| Formula | Symmetry | Case | Theory | Remark | Result |
|---|---|---|---|---|---|
| La₂PtCu₃Al₄ | #115 | Tl_Al (site 2 of 3), on 1 of 16 sublattice sites | LDA | - | average DOS within approximately ±0.4 eV of the Fermi level 0.663 states/eV per atom |
| Zr₂MgTi₅Ru₄ | #139 | middle dopant–dopant configuration | GGA-PBEsol | - | average DOS within approximately ±0.4 eV of the Fermi level 0.720 states/eV per atom; E_int of the pair (< 0 for attraction) -0.035 eV |
| Co₂AlSi₂ | #164 | Re_Co, on 1 of 12 sublattice sites | GAM | - | average DOS within approximately ±0.4 eV of the Fermi level 0.411 states/eV per atom |
| Nb₁₃Rh₃ | #38 | Au_Rh (next to 12 Nb and 2 Rh), on 1 of 6 sublattice sites | BLYP | - | average DOS within approximately ±0.4 eV of the Fermi level 0.878 states/eV per atom |
| NbMnPd₂ | #123 | Mo_Nb, on 1 of 8 sublattice sites | r²SCAN | doubtful | average DOS within approximately ±0.4 eV of the Fermi level 0.460 states/eV per atom; spin polarization near the Fermi level -76.57 %; net spin magnetisation per cell 13.84 μ_B; highest spin moment of any atom 3.588 μ_B |
| HfZrSe₃Te | #164 | neutral Vac_Zr, supercell of 36 atoms | r2SCAN+D3(BJ)-ATM | - | average DOS within approximately ±0.4 eV of the Fermi level 0.121 states/eV per atom |
| Na2MoCl5F | Cm | - | LDA | - | average DOS within approximately ±0.4 eV of the Fermi level 0.407 states/eV per atom; spin polarization near the Fermi level 96.73 %; highest spin moment of any atom 1.561 μ_B |
| Hf₂ZrC₂ | #166 | Sc_Zr, on 1 of 7 sublattice sites | GGA-PBEsol | - | average DOS within approximately ±0.4 eV of the Fermi level 0.489 states/eV per atom |
| Ca₃Cu₂ | #127 | Zn_Cu, on 1 of 12 sublattice sites | GGA-PBEsol | - | average DOS within approximately ±0.4 eV of the Fermi level 0.676 states/eV per atom |
| PtPd₄Cu₃ | #51 | neutral Cu_Pt, supercell of 32 atoms | r2SCAN+SOC | - | average DOS within approximately ±0.4 eV of the Fermi level 0.796 states/eV per atom |
| Ba₃CuIn | #12 | neutral Vac_Cu, supercell of 30 atoms | HISS | - | average DOS within approximately ±0.4 eV of the Fermi level 0.843 states/eV per atom |
| Rh₃Pt₅ | #5 | neutral Rh_Pt (next to 4 Pt and 8 Rh), supercell of 32 atoms | HSE | - | average DOS within approximately ±0.4 eV of the Fermi level 1.131 states/eV per atom |
| ordered Sr₀.₂₅Ca₀.₇₅Cu | #156 | Ag_Cu (site 2 of 4), on 1 of 16 sublattice sites | GGA-PBEsol | - | average DOS within approximately ±0.4 eV of the Fermi level 0.615 states/eV per atom |
| TbAg₂Si₂ | #139 | - | r²SCAN | - | average DOS within approximately ±0.4 eV of the Fermi level 0.806 states/eV per atom; spin polarization near the Fermi level -71.86 %; highest spin moment of any atom 5.989 μ_B |
| Ba₃Ge₂Te₆ | #139 | - | MS-B86bl | - | average DOS within approximately ±0.4 eV of the Fermi level 0.241 states/eV per atom |
| Ba₂LiAgCu₂As₄ | #115 | - | r2SCAN+SOC | - | average DOS within approximately ±0.4 eV of the Fermi level 0.366 states/eV per atom |
| Nb3Mo5CN7 | Pm | - | GGA-PBEsol | - | average DOS within approximately ±0.4 eV of the Fermi level 0.303 states/eV per atom |
| Nb₂AlC MAX phase | - | Sn_Al, on 1 of 8 sublattice sites | r2SCAN+SOC | - | average DOS within approximately ±0.4 eV of the Fermi level 0.351 states/eV per atom |
| WCo₂Ni | #123 | - | MS1 | doubtful: the average over energy may be far from the value at the Fermi level itself, and can even change the other way | average DOS within approximately ±0.4 eV of the Fermi level 0.908 states/eV per atom |
| FeCo₂Ga | #225 | Hf_Ga, on 1 of 8 sublattice sites | GGA-PBEsol | - | average DOS within approximately ±0.4 eV of the Fermi level 0.564 states/eV per atom; spin polarization near the Fermi level -22.19 %; net spin magnetisation per cell 40.43 μ_B; highest spin moment of any atom 2.824 μ_B |
| Ti2Nb2NiCu3 | Pmm2 | - | GGA-PBEsol | - | average DOS within approximately ±0.4 eV of the Fermi level 0.634 states/eV per atom |
| Ru2Cu3Al5 | C2/m | - | HSE03 | - | average DOS within approximately ±0.4 eV of the Fermi level 0.257 states/eV per atom |
| Sr₂LaYO₈ | #8 | - | HSE | doubtful: this method may have relaxed the cell to another structure than the given one | average DOS within approximately ±0.4 eV of the Fermi level 0.166 states/eV per atom |
| In₃B₂P₂As₃ | #8 | - | BLYP | - | average DOS within approximately ±0.4 eV of the Fermi level 0.050 states/eV per atom |
| Zr₅Se₈ | #166 | - | r²SCAN | - | average DOS within approximately ±0.4 eV of the Fermi level 0.415 states/eV per atom |
| Hf2ZrTiO2 | C2/m | - | AM05 | - | average DOS within approximately ±0.4 eV of the Fermi level 0.343 states/eV per atom |
| Y₃Ir₂Ga₉ | #12 | neutral Y_Ir, supercell of 28 atoms | r2SCAN+D3(BJ) | - | average DOS within approximately ±0.4 eV of the Fermi level 0.314 states/eV per atom |
| BaIr₂Ga₉ | #191 | neutral Ba_Ir, supercell of 24 atoms | vdW-DF | - | average DOS within approximately ±0.4 eV of the Fermi level 0.392 states/eV per atom |
| FeCuAs₂O₆ | #146 | - | EV93 | doubtful: the cells may be in different spin or electronic states, so their differences needn't come from the stated change | average DOS within approximately ±0.4 eV of the Fermi level 0.326 states/eV per atom; spin polarization near the Fermi level 12.97 %; highest spin moment of any atom 2.897 μ_B |
| Mg14AgIn | P4/mmm | neutral Mg vacancy (site 3 of 5), 32-atom cell | HSE | - | average DOS within approximately ±0.4 eV of the Fermi level 0.386 states/eV per atom |
| stannite-type Cu₂MnGeSe₄ | - | - | v2-sregTM | - | average DOS within approximately ±0.4 eV of the Fermi level 0.171 states/eV per atom; spin polarization near the Fermi level 15.15 %; highest spin moment of any atom 4.139 μ_B |
| VPt₃ | #221 | Re_Pt, on 1 of 24 sublattice sites | SOGGA | - | average DOS within approximately ±0.4 eV of the Fermi level 1.012 states/eV per atom; spin polarization near the Fermi level 57.38 %; net spin magnetisation per cell 8.922 μ_B; highest spin moment of any atom 1.357 μ_B |